mTASK predicts that Fe2PtCo3Ir2 (No. 47) has a N(E) within ~0.2 eV of E_F of 0.562 states/eV per atom, a spin polarization near the Fermi level of -49.30 % and a maximum spin magnetic moment on a single atom of 3.308 μB. SOGGA gives Cu2ZnGeTe4 (No. 121) ([001], [100] shear strain component = +1.12%) an E_strain of 0.361 meV atom⁻¹ and a tangential stress of 0.382 GPa. r2SCAN meta-GGA gives rutile NbO2 (No. 136) a N(E) within ~0.2 eV of E_F of 0.476 states/eV per atom. optB88-vdW predicts that Ni3Al (Cmmm) has a N(E) within ~0.2 eV of E_F of 0.888 states/eV per atom. HSE06 hybrid DFT predicts that Ga3Al3Sb2PAs3 (No. 8) (under uniaxial strain of -3% in the [100] direction) has a theoretical band-gap energy of 1.2 eV. r2SCAN meta-GGA predicts that Li7Ag2 (P-31m) has an average volume per atom of 18 Å3/atom. HSE06+D3 gives BiSeBr (P21/m) a ρ_calc of 6.223 g/cc, an average nearest-neighbor distance ⟨d_NN⟩ of 2.875 Å, an a of 6.442 Å, a b-axis length of 4.151 Å, a unit-cell edge length c of 7.343 Å and a lattice angle β of the conventional cell of 90.86 °. In the lab, BiSeBr (Pnma) shows a density of 6.94 g/cm³ (298 K, X-ray). SCAN+rVV10 gives ordered Mg0.2Cd0.4Zn0.4O (No. 119) ((001) plane strained biaxially by -1.6%) an E_strain of 1.478 meV atom⁻¹ and an average in-plane stress (tensile positive) of -1.250 GPa. PET-OMat-S (machine-learned potential) gives ordered GaP0.6As0.4 (No. 5) ([010], [001] shear strain component = +1.12%) an E_strain of 0.438 meV atom⁻¹ and a tangential stress of 0.604 GPa. SevenNet-0 (machine-learned potential) gives La2MnIr3P4 (P-4m2) a formation energy per atom of -1.0 eV atom⁻¹. HSE06 hybrid DFT gives CdMgSeTe (R3m) an electron effective mass of 0.16 mₑ. DFT (PBEsol) gives Cs2MoI3Br3 (No. 164) an average volume per atom of 37 Å3/atom.